Computed values

Crystal; System; Method; Remark; Relative energy of substitutional C, referenced to the most stable C state there [eV]; Excess energy of C on an interstitial site over the most favorable C configuration there [eV]
C diffusion along the Σ5 (001) twist grain boundary in fcc Ir; -; RPBE; the same calculation in r2SCAN missed its lab check; 0.52; 0.00
C diffusion along the coincidence interface of Mo(110) with TiN(001); matched at 12:10 surface cells, rotated by 26.2°, TiN strained by -1.9% and -4.1%; DFT-PBEsol; "the same calculation in r2SCAN missed its lab check; an idealized interface"; 1.86; 0.00
C diffusion along the Σ13 (320)[001] symmetric tilt grain boundary in fcc Cu; -; DFT-PBEsol; the same calculation in r2SCAN missed its lab check; 0.10; 0.00
C diffusion in the Rh bulk; -; r²SCAN+rVV10; the same calculation in r2SCAN missed its lab check; 1.45; 0.00